Formula & Space group & Case & Functional & Remark & Electronic DOS in a window of about ±0.4 eV centered on the Fermi energy [states/eV per atom] \\
\hline
L10 FePd & P4/mmm & spins alternating (110) planes & DFT-PBEsol & doubtful & 1.654 \\
ZrTiO2 & P-6 & - & DFT-PBE & - & 0.175 \\